DFT results

With PW91, we obtain for Ge5Si9 [C2] a calculated direct gap Eg,dir of 0.953 eV.